Computed values

## monoclinic Ta₂NiCa₂O₈ (space group C2/c, No. 15)
r²SCAN+U results
electron density of states mass: 2.9 m_e
effective density of conduction states at 300 K: 1.3e+20 per cm³
distance to the next conduction band of its spin: 0.04 eV
distance to the conduction bottom of the other spin: 0.57 eV
hole mass: 4.6 m_e
hole density of states mass: 4.1 m_e